crystal & space group & case & theory & remark & result \\
\hline
Ba$_6$IrO$_2$ & C2/m, #12 & - & PBEsol & - & elastic Debye temperature 113.9 K \\
AsBaSbZn$_2$ & P4/nmm, #129 & (100)-oriented surface, 9.7 Å film & PBEsol & - & calculated band gap 0.00 eV \\
Lu$_2$O$_7$Si$_2$ & P2$_1$/c, #14 & (010)-oriented surface, 15.9 Å film & vdW-DF2 & - & electron affinity 3.25 eV \\
cubic Laves phase Cr$_2$Ti & - & Ag$_\text{Ti}$ defect, 1 in 8 & OFR2 & - & density of states within about 0.4 eV of the Fermi level 0.862 states/eV per atom \\
Mg2Pt9Sb & P4/mmm & neutral Mg vacancy, 24-atom cell, from the pure elements & SOGGA & - & defect formation energy 3.62 eV \\
AuBr$_5$La$_4$ & C2/m, #12 & (010)-oriented surface, 8.1 Å film & vdW-DF2 & doubtful: it includes the strain energy of another functional's geometry & surface energy 0.56 J/m² \\
BaPdTe & P-6m2 & neutral Ba vacancy (site 2 of 2), 36-atom cell, from the pure elements & r2SCAN & - & defect formation energy 3.77 eV \\
Cu$_2$O$_7$V$_2$ & Fdd2, #43 & (010)-oriented surface, 15.2 Å film & r2SCAN+D3(BJ) & not the ground state & ionization potential 6.88 eV \\
U$_2$W & I4/mmm, #139 & - & r2SCAN & - & lattice constant a 3.423 Å; lattice constant c 9.666 Å; density 19.35 g/cm³; mean distance to the nearest neighbour 2.838 Å; shortest distance between two atoms 2.764 Å \\
AtK & Fm$\bar{3}$m, #225 & V$_\text{At}^{0}$ defect, 32-atom cell & r2SCAN & - & mean outward shift of the defect site's first shell of neighbours -0.038 Å; largest shift of a host atom 0.038 Å \\
AlMn & Pm$\bar{3}$m, #221 & Zn$_\text{Mn}$ defect, 1 in 16 & PBEsol & - & substitution energy 0.63 eV \\
Ti2Co3Ir & R-3m & - & LDA & doubtful: it includes the strain energy of another functional's geometry & energy of formation -0.45 eV per atom \\
A15 IrV$_3$ & - & Zn$_\text{Ir}$ defect, 1 in 8 & HISS & - & density of states within about 0.4 eV of the Fermi level 0.465 states/eV per atom \\
CSV$_2$ & R$\bar{3}$m, #166 & (11$\bar{2}$0)-oriented surface, 7.6 Å film & HSE06 & doubtful: it includes the strain energy of another functional's geometry & surface energy 2.16 J/m² \\
W5Ag3 & Immm & - & LDA & doubtful: it includes the strain energy of another functional's geometry & energy of formation 0.60 eV per atom \\
Hf$_3$O$_8$Ti & Pm, #6 & N$_\text{O}$ defect (site 4 of 8), 1 in 32 & r2SCAN+D3(BJ) & - & net spin moment of the cell 1 μB; largest spin moment on one atom 0.681 μB \\
Sc3Se & - & (001) film, about 8 Å thick & LDA & - & work function 3.38 eV \\
Mo$_3$S$_3$Se$_5$V & P3m1, #156 & Sb$_\text{Se}$ defect (site 4 of 5), 1 in 15 & rVV10 & - & density of states within about 0.4 eV of the Fermi level 0.347 states/eV per atom; spin polarisation near the Fermi level -15.99 %; net spin moment of the cell 2.301 μB; largest spin moment on one atom 0.739 μB \\
Br$_5$Na$_3$Rb$_2$ & C2/m, #12 & (010)-oriented surface, 4.5 Å film & BEEF-vdW & - & calculated smallest direct gap 3.825 eV \\
AuHfIn & Cmcm, #63 & Cu$_\text{Au}$ defect, 1 in 10 & BLYP & - & density of states within about 0.4 eV of the Fermi level 0.398 states/eV per atom \\
MoS$_3$Te$_5$W$_3$ & P1, #1 & Sb$_\text{S}$ defect (site 3 of 3), 1 in 6 & rVV10 & - & substitution energy 2.08 eV \\
Ga$_5$InN$_6$ & C2, #5 & (100)-oriented surface, 9.7 Å film & HSE06 & - & surface energy 1.81 J/m² \\
CoMo$_2$Ni & I4/mmm, #139 & (100)-oriented surface, 5.5 Å film & PBEsol & - & work function 4.39 eV \\
AlCV$_2$ & R3m, #160 & (11$\bar{2}$0)-oriented surface, 8.6 Å film & LDA & - & density of states within about 0.2 eV of the Fermi level 0.712 states/eV per atom \\
AuGaTiZn & Pmmm, #47 & V$_\text{Au}^{0}$ defect, 32-atom cell, from the pure elements & r2SCAN & - & defect formation energy 1.74 eV \\
AlLa$_2$Pt$_4$Zn$_3$ & P$\bar{4}$m2, #115 & Zn$_\text{La}^{0}$ defect, 30-atom cell, from the pure elements & r2SCAN & - & defect formation energy 3.20 eV \\
Cl$_2$CuFK & I4/mcm, #140 & (100)-oriented surface, 13.9 Å film & r2SCAN & - & mean distance to the nearest neighbour 2.298 Å; distance between the film's outermost nuclei 13.82 Å; shortest distance between two atoms 1.940 Å \\
Mg$_2$Sn$_5$ & P4/mbm, #127 & Pb$_\text{Sn}$ defect (site 1 of 2), 5% Pb & PBEsol & doubtful & density of states within about 0.4 eV of the Fermi level 0.486 states/eV per atom \\
Ba$_2$Bi$_2$O$_2$Te$_3$ & C2/m, #12 & V$_\text{Te}^{0}$ defect (6-fold site), 27-atom cell & r2SCAN & - & mean outward shift of the defect site's first shell of neighbours -0.298 Å; largest shift of a host atom 0.375 Å \\
Ca3In4Ge2 & P31m & Al substituting for In (12-fold site), 1 in 12 & PBEsol & - & density of states within about 0.4 eV of the Fermi level 0.371 states/eV per atom \\
Au$_3$In$_3$Sn$_2$ & - & (110)-oriented slab, about 10 Å thick ({110} on the underlying tetragonal axes), with Ag for the outermost In & r2SCAN & - & density of states within about 0.2 eV of the Fermi level 0.309 states/eV per atom \\
Al$_2$CuHf$_2$Ni$_3$ & P3m1, #156 & Al$_\text{Ni}^{0}$ defect (next to 3 Al, 4 Hf and 4 Ni), 32-atom cell & r2SCAN & - & density of states within about 0.4 eV of the Fermi level 0.443 states/eV per atom \\